{"formula": "Si0.5Ge0.5(001)/SiO2 interface with Si0.5Ge0.5 pseudomorphically strained to Si", "case": "Si dangling bond (backed by two Si and one Ge, a model of the Pb1 centre) near the interface, 1.0 Å into the Si0.5Ge0.5 from interface 1, total charge 0, reaction: Si• + HF → Si-F + H", "xc": "r2SCAN", "remark": "one path at one site in one model; a route with other bond changes is lower; the released atom ends up bonded, not free; only H's modes are counted; not checked against measurements", "zero-point correction to the forward barrier (with hydrogen) [eV]": -0.201, "zero-point correction to the forward barrier (with deuterium) [eV]": -0.142, "zero-point correction to the reverse barrier (with hydrogen) [eV]": -0.128, "zero-point correction to the reverse barrier (with deuterium) [eV]": -0.090, "zero-point correction to the reaction energy (with hydrogen) [eV]": -0.073, "zero-point correction to the reaction energy (with deuterium) [eV]": -0.052}
{"formula": "V_O near the GeO2/Ge(001) interface", "case": "5.1 Å into the amorphous GeO2 from interface 2, total charge +1, reaction: among the atoms of Ge-H-Ge, a step that breaks Ge-H and forms O-H", "xc": "r2SCAN", "remark": "one path at one site in one model; a more direct path may be much lower; more than one step, with one saddle converged; only H's modes are counted; not checked against measurements", "zero-point correction to the forward barrier (with hydrogen) [eV]": -0.069, "zero-point correction to the forward barrier (with deuterium) [eV]": -0.049, "zero-point correction to the reverse barrier (with hydrogen) [eV]": -0.149, "zero-point correction to the reverse barrier (with deuterium) [eV]": -0.105, "zero-point correction to the reaction energy (with hydrogen) [eV]": 0.080, "zero-point correction to the reaction energy (with deuterium) [eV]": 0.057}
{"formula": "a regular Al-O bond near the interface of amorphous Al2O3 on SnO(001)", "case": "0.4 Å into the amorphous Al2O3 from interface 1, total charge 0, reaction: Al-O + H2 → Al-H + H-O", "xc": "r2SCAN+rVV10", "remark": "one path at one site in one model; an end point may not be fully relaxed; may include a change elsewhere in the stack; the products have a lower arrangement; only H's modes are counted, with one too many at the saddle; not checked against measurements", "zero-point correction to the forward barrier (with hydrogen) [eV]": -0.048, "zero-point correction to the forward barrier (with deuterium) [eV]": -0.034, "zero-point correction to the reverse barrier (with hydrogen) [eV]": -0.095, "zero-point correction to the reverse barrier (with deuterium) [eV]": -0.067, "zero-point correction to the reaction energy (with hydrogen) [eV]": 0.047, "zero-point correction to the reaction energy (with deuterium) [eV]": 0.033}
{"formula": "DB_N (back bonds to two Si) near the Si(001)/SiO2 interface (nitrided SiO2)", "case": "1.9 Å into the amorphous SiO2 from interface 2, total charge +1, reaction: N-H → bare N + H on a nearby anion", "xc": "r2SCAN", "remark": "one path at one site in one model; a carrier stays in the bands, so the reacting atoms have another charge; only H's modes are counted; not checked against measurements", "zero-point correction to the forward barrier (with hydrogen) [eV]": -0.129, "zero-point correction to the forward barrier (with deuterium) [eV]": -0.091, "zero-point correction to the reverse barrier (with hydrogen) [eV]": -0.133, "zero-point correction to the reverse barrier (with deuterium) [eV]": -0.094, "zero-point correction to the reaction energy (with hydrogen) [eV]": 0.004, "zero-point correction to the reaction energy (with deuterium) [eV]": 0.003}